{"compound": "Fe3CoNi3", "space_group": "Imm2", "method": "MACE-MPA-0 (machine-learned potential)", "min. optical phonon freq. at Γ (imag. as negative) [cm^-1]": 64.00}
{"compound": "Br₂CsI₂KRb₂", "space_group": "I-4m2", "method": "vdW-DF", "effective mass of electrons [m0]": 0.36}
{"compound": "titanium niobium nitride Ti₄NbN₅", "space_group": "I4/m", "system": "(100) slab, 6.8 Å thick film", "method": "DFT (r2SCAN)", "near-Fermi-level density of states (DOS, window half-width ≈ 0.2 eV) [states/eV per atom]": 0.458}
{"compound": "silver titanium sulfide Ag₄TiS₄", "space_group": "I-42m", "system": "(100) slab, 11.8 Å thick film", "method": "DFT (PBEsol)", "surface formation energy [J m⁻²]": 0.5}
{"compound": "BiSb₃Te₆", "space_group": "Cm", "method": "DFT (LDA)", "volume [Å3/atom]": 31}
{"compound": "intermetallic CrNi₃", "space_group": "P-6m2", "system": "(11-20) slab, 7.4 Å thick film", "method": "DFT (PBEsol)", "remark": "doubtful", "magnetic moment per atom [μB per atom]": 0.4}
{"compound": "tantalum niobium phosphide TaNbP₂", "space_group": "Imm2", "system": "(010) slab, 6.7 Å thick film", "method": "r²SCAN+SOC", "remark": "doubtful: it includes the strain energy of another functional's geometry", "surface formation energy [J m⁻²]": 2.8}
{"compound": "yttrium scandium aluminum nitride YScAl₄N₆", "space_group": "Cm", "system": "C_N (next to 2 Al), 5.56% C doping", "method": "DFT (PBE)", "unit-cell edge length a [Å]": 5.712, "b [Å]": 10.12, "unit-cell edge length c [Å]": 5.104, "average distance from the dopant site to its 2 nearest neighbors [Å]": 1.989, "lattice volume change on a per-atom basis [%]": 0.742}
{"compound": "intermetallic KInSn", "space_group": "F-43m", "system": "K_In⁰, 24-atom supercell, elemental reference states", "method": "optB88-vdW", "remark": "doubtful: it includes the strain energy of another functional's geometry", "formation energy E_f [eV]": 1.1}
{"compound": "MoS₃SeW", "space_group": "Pm", "system": "two-dimensional crystal, 2-layer", "method": "vdW-DF-cx", "remark": "doubtful", "CBM depth below vacuum [eV]": 4.4}
{"compound": "In₂STe", "space_group": "Pmn2₁", "system": "(110) slab, 7.8 Å thick film", "method": "PBE0@PBE", "calculated energy gap [eV]": 1.9}
{"compound": "B32 CdLi", "method": "BLYP", "near-Fermi-level density of states (DOS, window half-width ≈ 0.2 eV) [states/eV per atom]": 0.328, "mean carrier speed at the Fermi energy [10⁵ m/s]": 10.27}
{"compound": "thallium arsenic selenide", "space_group": "R3m", "system": "Ge_Tl, site fraction 1/12", "method": "LAK", "calculated width of the largest electronic gap close to EF [eV]": 1.093, "calculated highest occupied to lowest unoccupied eigenvalue gap [eV]": 0.000, "experimental value": "undoped Tl3AsSe3 (R3m): band gap = 1.3 eV"}
{"compound": "strontium chromium vanadium oxide Sr₂CrVO₆", "space_group": "Fm-3m", "system": "v_Cr⁰, supercell of 40 atoms", "method": "DFT (PBE)", "total spin moment per cell [μ_B]": 6.002, "largest on-site spin moment [μ_B]": 1.778}
{"compound": "platinum bismuth antimonide Pt₂Bi₃Sb", "space_group": "R-3", "system": "(0001) slab, 11.9 Å thick film", "method": "PET-OMat-S (machine-learned potential)", "surface formation energy [J m⁻²]": 0.7}
{"compound": "cadmium zinc oxide CdZn₃O₄", "space_group": "P3m1", "system": "(11-20) slab, 6.7 Å thick film", "method": "r²SCAN+D3(BJ)", "CBM depth below vacuum [eV]": 4.7}
{"compound": "magnesium cadmium zinc oxide MgCdZnO₃", "space_group": "P3m1", "method": "DFT (PBEsol)", "unit-cell edge length a [Å]": 3.332, "unit-cell edge length c [Å]": 16.43}
{"compound": "Janus PtSSe", "system": "two-dimensional crystal, 2-layer", "method": "rev-vdW-DF2", "remark": "doubtful", "CBM depth below vacuum [eV]": 4.3}
{"compound": "HfTiSi2", "space_group": "P21/m", "method": "SevenNet-l3i5 (machine-learned potential)", "ΔHf [eV per atom]": -0.8}
{"compound": "GeSc₂SeTe₃", "space_group": "Imm2", "system": "(100) slab, 11.4 Å thick film", "method": "DFT (PBEsol)", "valence band maximum below the vacuum level [eV]": 4.7}
{"compound": "lithium silver tantalum oxide LiAgTa₂O₆", "space_group": "R3", "system": "Mo_Ta (site 1 of 2), site fraction 1/8", "method": "DFT (PBEsol)", "remark": "doubtful", "total spin moment per cell [μ_B]": 0.333, "largest on-site spin moment [μ_B]": 0.225}
{"compound": "Al₂AsInP₂", "space_group": "P3m1", "system": "Se_P (next to 1 Al and 3 In), site fraction 1/8", "method": "PBE+D3(BJ)", "remark": "doubtful: it includes the strain energy of another functional's geometry", "substitutional energy [eV]": 0.4}
{"compound": "intermetallic TaV₄", "space_group": "C2/m", "system": "(110) slab, 12.2 Å thick film", "method": "DFT (PBEsol)", "near-Fermi-level density of states (DOS, window half-width ≈ 0.2 eV) [states/eV per atom]": 1.495}
{"compound": "lead tin selenide Pb₂SnSe₃", "space_group": "I4/mmm", "system": "(100) slab, 6.4 Å thick film", "method": "DFT (LDA)", "remark": "doubtful: it includes the strain energy of another functional's geometry", "surface formation energy [J m⁻²]": 0.6}